Calculations on N at the Σ = 5 (210)[001] symmetric tilt grain boundary in bcc Mo (interstitially segregated, 1.13 solute atoms per square nanometre) with r2SCAN meta-GGA yield a shortest N-Mo distance of 2.10 Å, a Bader charge of the N solute of -1.55 e and an expansion normal to the boundary, relative to the clean one of 0.03 Å.

With PBE0-D3(BJ) on r2SCAN+rVV10 geometries, we obtain for one HF molecule in amorphous Si4O5N2 network (at the migration bottleneck of one glass model, centred 1.86 Å from the nearest atom before gas insertion, tightest contact 1.43 Å from guest H to host O) (remark: not checked against measurements; a learned potential made the glass; for the intact gas, which may also react with the glass; the gas reacts beyond the saddle) a barrier to permeation (highest point of the easiest path through the glass, relative to the free gas) of 0.35 eV and a barrier to diffusion (highest point of the easiest path through the glass, relative to the lowest site) of 0.82 eV.